First-principles data

compound & symmetry & case & theory & remark & result & experiment \\
\hline
β-bismuth tetratitanate & - & point defect P$_{\mathrm{O}}$ (site 2 of 6), doped with 9.09% phosphorus & PBE0 & doubtful & theoretical largest spacing between adjacent energy levels near the Fermi level 0.709 eV; total magnetic moment per cell 1 μB; largest local magnetic moment (spin contribution) 0.340 μB & undoped Bi2Ti4O11 (monoclinic, C2/c): optical gap = 3.24 eV (powder, UV-Vis diffuse reflectance) \\
monoclinic Pt1 S2 Se2 Sn1 & Pm & point defect Pt$_{\mathrm{S}}$[0] (next to 1 Pt and 2 Sn), 24-atom host supercell & optB88-vdW & doubtful: the cell, or its vacuum, may be too small for this result & theoretical largest spacing between adjacent energy levels near the Fermi level 0.827 eV; theoretical occupied-unoccupied gap 0.827 eV & - \\